{"compound": "solution-phase oxidation by HO2⁻ of the Si–Si linkage in SiF3–SiH2OH (a cluster mimicking silicon, with water as solvent)", "system": "alternative path (not the lowest found) via multi-step oxidation, 3 extra explicit waters, 1 M etchant", "method": "LC-ωPBE-D3(BJ)/SMD//B3LYP-D4", "remark": "this method missed its lab check", "largest free energy barrier at 25 °C measured from the reactants or any preceding minimum [kJ mol⁻¹]": 66.6}
{"compound": "the aqueous cleavage of the Si-N bond of Si(NH2)3-NH2 (a cluster model of silicon nitride) by HF", "system": "4 further explicit waters, etchant at 1 mol/L, an alternative to the lowest path found, associative path", "method": "r2SCAN-D4/SMD//B3LYP-D4", "remark": "this method missed its lab check; ωB97M-V's Si-N barriers are far below those from measured etch rates", "largest free energy barrier at 25 °C measured from the reactants or any preceding minimum [kJ mol⁻¹]": 27.4}
{"compound": "Hf silicate Hf-O scission by HF2⁻ (Hf(OSiH3)2(OH)-OSiH3 cluster, aqueous phase)", "system": "with 3 extra explicit water molecules and 1 M etchant, route where the new group first attaches to the metal", "method": "LC-ωPBE-D3(BJ)/SMD//B3LYP-D4", "remark": "this method missed its lab check; the metal has fewer neighbors than in many solids, so may react far more easily than its film; the metal may hold too few waters; ωB97M-V's barriers on metals are below measured ones; forms with a further bridge, which can be much lower, were left out", "largest free energy barrier at 25 °C measured from the reactants or any preceding minimum [kJ mol⁻¹]": 65.0, "base-10 logarithm of the per-bond Eyring rate in s⁻¹ at 25 °C and an etchant concentration of 1 mol L⁻¹": 1.4}
{"compound": "HF2⁻-mediated Ge–Si bond breaking with NH4⁺ participation in the SiGe model compound GeH(SiH3)(OH)-SiH3 in water", "system": "adduct-free direct pathway, 1 M etchant as a preformed complex, 3 added explicit waters", "method": "ωB97M-V/C-PCM//B3LYP-D4", "remark": "this method missed its lab check; ωB97M-V's barriers for Ge and SiGe are far above those from measured etch rates", "largest free energy barrier at 25 °C measured from the reactants or any preceding minimum [kJ mol⁻¹]": 149.8, "log₁₀(k_TST/s⁻¹) per bond (25 °C, [preassociated etchant] = 1 M)": -13.4}
{"compound": "oxidative attack of aqueous ClO⁻ on the Ge–Si bond of the GeH(SiH3)(OH)–SiH3 cluster model of SiGe", "system": "multistep oxidation in 1 M etchant with 3 extra explicit solvent waters", "method": "PBE0-D3(BJ)/SMD//B3LYP-D4", "remark": "this method missed its lab check; only the oxidant's O transfer was searched, and its Cl transfer may be much faster; ωB97M-V's barriers for Ge and SiGe are far above those from measured etch rates", "largest free energy barrier at 25 °C measured from the reactants or any preceding minimum [kJ mol⁻¹]": 40.9, "base-10 logarithm of the per-bond Eyring rate in s⁻¹ at 25 °C and an etchant concentration of 1 mol L⁻¹": 5.6}
{"compound": "Ta–O bond-breaking reaction of TaO(OH)2-OTaO(OH)2 (Ta2O5 cluster model) in water with NH2OH as the O-nucleophile", "system": "with 3 extra explicit water molecules and 1 M etchant, route where the new group first attaches to the metal", "method": "LC-ωPBE-D3(BJ)/SMD//B3LYP-D4", "remark": "this method missed its lab check; the metal has fewer neighbors than in many solids, so may react far more easily than its film; the metal may hold too few waters; ωB97M-V's barriers on metals are below measured ones; forms with a further bridge, which can be much lower, were left out", "largest free energy barrier at 25 °C measured from the reactants or any preceding minimum [kJ mol⁻¹]": 63.6, "base-10 logarithm of the per-bond Eyring rate in s⁻¹ at 25 °C and an etchant concentration of 1 mol L⁻¹": 1.7}
{"compound": "aqueous Al(NH2)2(NH3)-NHAl(NH2)2(NH3) + OH⁻ reaction (Al–N cleavage, AlN cluster model)", "system": "3 more waters included explicitly, 1 mol dm⁻³ etchant, proceeds by hydrolysis", "method": "ωB97M-V/SMD//B3LYP-D4", "remark": "this method missed its lab check; a structure keeps a stray imaginary mode; the metal has fewer neighbors than in many solids, so may react far more easily than its film; the metal may hold too few waters; ωB97M-V's barriers on metals are below measured ones; forms with a further bridge, which can be much lower, were left out", "largest free energy barrier at 25 °C measured from the reactants or any preceding minimum [kJ mol⁻¹]": 36.0, "base-10 logarithm of the per-bond Eyring rate in s⁻¹ at 25 °C and an etchant concentration of 1 mol L⁻¹": 6.5}
{"compound": "Si–F cleavage reaction of Si(OH)3-F with OH⁻ in water", "system": "1 explicit waters beyond the reactants, c(etchant) = 1 mol/L, associative", "method": "DLPNO-CCSD(T)/CBS//B3LYP-D4 plus ωB97M-V/SMD solvation", "remark": "this method missed its lab check; with so few waters the barrier may be far off", "largest free energy barrier at 25 °C measured from the reactants or any preceding minimum [kJ mol⁻¹]": 48.7, "base-10 logarithm of the per-bond Eyring rate in s⁻¹ at 25 °C and an etchant concentration of 1 mol L⁻¹": 4.3}
{"compound": "attack of HF(aq) that breaks the Si–N bond of Si(OH)3-NH2 (a cluster representing silicon nitride)", "system": "1 explicit waters beyond the reactants, c(etchant) = 1 mol/L, associative", "method": "LC-ωPBE-D3(BJ)/SMD//B3LYP-D4", "remark": "this method missed its lab check; another of the molecules may react from a side branch more easily; ωB97M-V's Si-N barriers are far below those from measured etch rates", "largest free energy barrier at 25 °C measured from the reactants or any preceding minimum [kJ mol⁻¹]": 30.5, "base-10 logarithm of the per-bond Eyring rate in s⁻¹ at 25 °C and an etchant concentration of 1 mol L⁻¹": 7.5}
{"compound": "the aqueous cleavage of the Si-O bond of Si(OH)3-OB(OH)3⁻ (a cluster model of borosilicate glass) by H2PO4⁻", "system": "3 further explicit waters, etchant at 1 mol/L, an alternative to the lowest path found, associative path", "method": "r2SCAN-D4/SMD//B3LYP-D4", "remark": "this method missed its lab check; continuum solvation is poor at so high a charge", "largest free energy barrier at 25 °C measured from the reactants or any preceding minimum [kJ mol⁻¹]": 59.1}
{"compound": "aqueous W-O scission with H2SO4 as the etching species (WO2(OH)-OWO2OH cluster for WO3)", "system": "via initial addition of the incoming ligand to the metal, 1 M etchant as a preformed complex, 3 added explicit waters", "method": "PBE0-D3(BJ)/SMD//B3LYP-D4", "remark": "this method missed its lab check; the metal has fewer neighbors than in many solids, so may react far more easily than its film; the metal may hold too few waters; ωB97M-V's barriers on metals are below measured ones; forms with a further bridge, which can be much lower, were left out", "largest free energy barrier at 25 °C measured from the reactants or any preceding minimum [kJ mol⁻¹]": 34.8, "log₁₀(k_TST/s⁻¹) per bond (25 °C, [preassociated etchant] = 1 M)": 6.7}
{"compound": "the aqueous cleavage of the Si-Si bond of SiH(SiH3)2-SiH3 (a cluster model of silicon) by HF2⁻", "system": "2 further explicit waters, etchant at 1 mol/L, an alternative to the lowest path found, associative path", "method": "ωB97M-V/SMD//B3LYP-D4", "remark": "this method missed its lab check", "largest free energy barrier at 25 °C measured from the reactants or any preceding minimum [kJ mol⁻¹]": 105.4}
{"compound": "HF2⁻ attack on the Si-Si bond of Si(OH)3-SiH2BH3⁻ in water (cluster model of B-doped silicon)", "system": "1 M etchant, 3 more waters treated explicitly, associative channel, distinct from the lowest-lying path found", "method": "PBE0-D3(BJ)/SMD//B3LYP-D4", "remark": "this method missed its lab check; continuum solvation is poor at so high a charge", "largest free energy barrier at 25 °C measured from the reactants or any preceding minimum [kJ mol⁻¹]": 121.6}
{"compound": "oxidation of the Si-Si bond in the silicon cluster model Si(SiH3)(OH)2-SiH3 by Cl2 in aqueous solution", "system": "one-step oxidation, [etchant] = 1 M, 3 extra explicit H2O", "method": "ωB97M-V/C-PCM//B3LYP-D4", "remark": "this method missed its lab check", "largest free energy barrier at 25 °C measured from the reactants or any preceding minimum [kJ mol⁻¹]": 72.0, "base-10 logarithm of the per-bond Eyring rate in s⁻¹ at 25 °C and an etchant concentration of 1 mol L⁻¹": 0.2}
{"compound": "the aqueous cleavage of the Si-O bond of Si(C(CH3)3)(OH)2-OSiH3 (a cluster model of a low-k film or a silane's monolayer) by HF2⁻", "system": "3 further explicit waters, etchant at 1 mol/L, associative path", "method": "PBE0-D3(BJ)/SMD//B3LYP-D4", "remark": "this method missed its lab check", "largest free energy barrier at 25 °C measured from the reactants or any preceding minimum [kJ mol⁻¹]": 77.8, "base-10 logarithm of the per-bond Eyring rate in s⁻¹ at 25 °C and an etchant concentration of 1 mol L⁻¹": -0.8}
{"compound": "Si–N scission reaction between F⁻ and a water-solvated silicon nitride cluster (Si(NH2)2(OH)-NHSiH3)", "system": "associative attack at 1 molar etchant, with 6 more water molecules included explicitly", "method": "ωB97M-V/C-PCM//B3LYP-D4", "remark": "this method missed its lab check; ωB97M-V's Si-N barriers are far below those from measured etch rates", "largest free energy barrier at 25 °C measured from the reactants or any preceding minimum [kJ mol⁻¹]": 61.4, "base-10 logarithm of the per-bond Eyring rate in s⁻¹ at 25 °C and an etchant concentration of 1 mol L⁻¹": 2.0}
{"compound": "Si–Si bond breaking by F⁻ attack on Si(OH)3-SiH2F in water (cluster model for Si)", "system": "1 M etchant, 3 more waters treated explicitly, associative channel, distinct from the lowest-lying path found", "method": "r2SCAN-D4/SMD//B3LYP-D4", "remark": "this method missed its lab check", "largest free energy barrier at 25 °C measured from the reactants or any preceding minimum [kJ mol⁻¹]": 46.8}
{"compound": "the aqueous cleavage of the Si-Sb bond of SiF3-SbH2 (a cluster model of antimony-doped silicon) by HF", "system": "3 further explicit waters, etchant at 1 mol/L, associative path", "method": "PBE0-D3(BJ)/SMD//B3LYP-D4", "remark": "this method missed its lab check", "largest free energy barrier at 25 °C measured from the reactants or any preceding minimum [kJ mol⁻¹]": 66.6, "base-10 logarithm of the per-bond Eyring rate in s⁻¹ at 25 °C and an etchant concentration of 1 mol L⁻¹": 1.1}
{"compound": "HO2⁻ cleavage of the Si–N bond in Si(NH2)F2–NHSiH3 (Si3N4 cluster model) in aqueous solution, without O–O bond scission", "system": "associative attack at 1 molar etchant, with 3 more water molecules included explicitly", "method": "DLPNO-CCSD(T)/CBS//B3LYP-D4 plus ωB97M-V/SMD solvation", "remark": "this method missed its lab check; ωB97M-V's Si-N barriers are far below those from measured etch rates", "largest free energy barrier at 25 °C measured from the reactants or any preceding minimum [kJ mol⁻¹]": 43.1, "base-10 logarithm of the per-bond Eyring rate in s⁻¹ at 25 °C and an etchant concentration of 1 mol L⁻¹": 5.2}
{"compound": "aqueous-phase hydrolysis of the Sc-O linkage by water in the Sc(OH)2(H2O)-OSc(OH)2(H2O) cluster representing Sc2O3", "system": "neat H₂O, hydrolytic route, 3 added explicit H₂O", "method": "PBE0-D3(BJ)/SMD//B3LYP-D4", "remark": "this method missed its lab check; the metal has fewer neighbors than in many solids, so may react far more easily than its film; the metal may hold too few waters; ωB97M-V's barriers on metals are below measured ones; forms with a further bridge, which can be much lower, were left out", "largest free energy barrier at 25 °C measured from the reactants or any preceding minimum [kJ mol⁻¹]": 28.2, "log10 of the reaction rate per bond in 1/s from the Eyring equation for pure water at 25 °C": 7.8}
{"compound": "aqueous SiF3-OSi(OH)3 + HF2⁻ reaction (Si–O cleavage, SiO2 cluster model)", "system": "1 explicit waters beyond the reactants, c(etchant) = 1 mol/L, associative", "method": "ωB97M-V/C-PCM//B3LYP-D4", "remark": "this method missed its lab check; with so few waters the barrier may be far off", "largest free energy barrier at 25 °C measured from the reactants or any preceding minimum [kJ mol⁻¹]": 45.4, "base-10 logarithm of the per-bond Eyring rate in s⁻¹ at 25 °C and an etchant concentration of 1 mol L⁻¹": 4.8}
{"compound": "the aqueous cleavage of the Si-O bond of Si(OH)2F-OH by H2PO4⁻", "system": "3 further explicit waters, etchant at 1 mol/L, associative path", "method": "PBE0-D3(BJ)/SMD//B3LYP-D4", "remark": "this method missed its lab check", "largest free energy barrier at 25 °C measured from the reactants or any preceding minimum [kJ mol⁻¹]": 35.1, "base-10 logarithm of the per-bond Eyring rate in s⁻¹ at 25 °C and an etchant concentration of 1 mol L⁻¹": 6.6}
{"compound": "the aqueous cleavage of the B-O bond of BF2-OSi(OH)3 (a cluster model of borosilicate glass) by H3PO4 with H3O⁺", "system": "3 further explicit waters, etchant at 1 mol/L, its parts already together, associative path", "method": "ωB97M-V/SMD//B3LYP-D4", "remark": "this method missed its lab check", "largest free energy barrier at 25 °C measured from the reactants or any preceding minimum [kJ mol⁻¹]": 51.5, "log₁₀(k_TST/s⁻¹) per bond (25 °C, [preassociated etchant] = 1 M)": 3.8}
{"compound": "Si-N bond breaking by HF(aq) plus H3O⁺(aq) in SiCN modeled as a SiF3-N(CH3)SiH3 cluster", "system": "associative route in 1 M pre-associated etchant with 3 extra explicit solvent waters, an alternative to the lowest-lying route located", "method": "PBE0-D3(BJ)/SMD//B3LYP-D4", "remark": "this method missed its lab check; rough, as a constrained structure stands in for a saddle; ωB97M-V's Si-N barriers are far below those from measured etch rates", "largest free energy barrier at 25 °C measured from the reactants or any preceding minimum [kJ mol⁻¹]": 56.1}
{"compound": "cleavage of the Sc–O bond by H2O2 (O–O bond retained) in water for the ScCl2(H2O)-OSc(OH)2(H2O) cluster model of Sc2O3", "system": "with 3 extra explicit water molecules and 1 M etchant, route where the new group first attaches to the metal", "method": "LC-ωPBE-D3(BJ)/SMD//B3LYP-D4", "remark": "this method missed its lab check; the metal has fewer neighbors than in many solids, so may react far more easily than its film; the metal may hold too few waters; ωB97M-V's barriers on metals are below measured ones; forms with a further bridge, which can be much lower, were left out", "largest free energy barrier at 25 °C measured from the reactants or any preceding minimum [kJ mol⁻¹]": 49.8, "base-10 logarithm of the per-bond Eyring rate in s⁻¹ at 25 °C and an etchant concentration of 1 mol L⁻¹": 4.1}
{"compound": "oxidation reaction of GeH(OH)2-SiH3 (cluster representation of SiGe) at its Ge–Si bond with the aqueous H2O2/F⁻ system", "system": "microsolvated with 3 more H2O, 1 mol/L etchant, pre-formed etchant complex, alternative route, oxidation in several steps", "method": "PBE0-D3(BJ)/SMD//B3LYP-D4", "remark": "this method missed its lab check; rough, as a constrained structure stands in for a saddle; ωB97M-V's barriers for Ge and SiGe are far above those from measured etch rates", "largest free energy barrier at 25 °C measured from the reactants or any preceding minimum [kJ mol⁻¹]": 73.9}
{"compound": "Ti-O bond breaking by HF(aq) plus H3O⁺(aq) in TiO2 modeled as a Ti(OH)3-OTi(OH)3 cluster", "system": "3 additional explicit water molecules, 1 M pre-associated etchant, alternative to the lowest pathway found, incoming group binds to the metal first", "method": "PBE0-D3(BJ)/SMD//B3LYP-D4", "remark": "this method missed its lab check; the metal has fewer neighbors than in many solids, so may react far more easily than its film; the metal may hold too few waters; ωB97M-V's barriers on metals are below measured ones; forms with a further bridge, which can be much lower, were left out", "largest free energy barrier at 25 °C measured from the reactants or any preceding minimum [kJ mol⁻¹]": 54.8}
{"compound": "the aqueous cleavage of the Ta-N bond of TaO(OH)2-NHTaO(OH)2 (a cluster model of the oxidised surface of a nitride of Ta) by F⁻", "system": "3 further explicit waters, etchant at 1 mol/L, a path on which the metal first binds the new group", "method": "ωB97M-V/C-PCM//B3LYP-D4", "remark": "this method missed its lab check; the metal has fewer neighbors than in many solids, so may react far more easily than its film; the metal may hold too few waters; ωB97M-V's barriers on metals are below measured ones; forms with a further bridge, which can be much lower, were left out", "largest free energy barrier at 25 °C measured from the reactants or any preceding minimum [kJ mol⁻¹]": 42.8, "base-10 logarithm of the per-bond Eyring rate in s⁻¹ at 25 °C and an etchant concentration of 1 mol L⁻¹": 5.3}
{"compound": "the aqueous cleavage of the Si-O bond of Si(OH)2-O in the ring Si(OH)2O(SiH2O)3 (a cluster model of SiO2) by H2PO4⁻", "system": "3 further explicit waters, etchant at 1 mol/L, associative path", "method": "LC-ωPBE-D3(BJ)/SMD//B3LYP-D4", "remark": "this method missed its lab check", "largest free energy barrier at 25 °C measured from the reactants or any preceding minimum [kJ mol⁻¹]": 63.0, "base-10 logarithm of the per-bond Eyring rate in s⁻¹ at 25 °C and an etchant concentration of 1 mol L⁻¹": 1.8}
{"compound": "SiH3-SiH3 silicon cluster model with its Si-Si bond oxidized by H2O2 in aqueous solution", "system": "1 further explicit water, etchant at 1 mol/L, one-step oxidation", "method": "DLPNO-CCSD(T)/CBS//B3LYP-D4 plus ωB97M-V/SMD solvation", "remark": "this method missed its lab check", "largest free energy barrier at 25 °C measured from the reactants or any preceding minimum [kJ mol⁻¹]": 145.1, "base-10 logarithm of the per-bond Eyring rate in s⁻¹ at 25 °C and an etchant concentration of 1 mol L⁻¹": -12.6}
{"compound": "aqueous-phase oxidation, with HO2⁻ as the oxidant, of the germanium–silicon bond in the Ge(OSiH3)3-SiH3 cluster used to model SiGe under its native oxide", "system": "multistep oxidation in 1 M etchant with 3 extra explicit solvent waters", "method": "r2SCAN-D4/SMD//B3LYP-D4", "remark": "this method missed its lab check; another path, with a much lower barrier, may be taken instead; ωB97M-V's barriers for Ge and SiGe are far above those from measured etch rates", "Gibbs energy of activation at 25 °C taken as the largest increase from the reactants or any preceding minimum on or off the reaction path [kJ mol⁻¹]": 27.3}
{"compound": "Si–H cleavage through NH3-assisted water attack on SiF3-H in aqueous solution", "system": "associative attack at 1 molar etchant, with 3 more water molecules included explicitly", "method": "ωB97M-V/SMD//B3LYP-D4", "remark": "this method missed its lab check", "largest free energy barrier at 25 °C measured from the reactants or any preceding minimum [kJ mol⁻¹]": 92.2, "base-10 logarithm of the per-bond Eyring rate in s⁻¹ at 25 °C and an etchant concentration of 1 mol L⁻¹": -3.4, "log10 of the dilute-limit bimolecular TST rate constant per bond in M⁻¹ s⁻¹ at 25 °C": 4.1}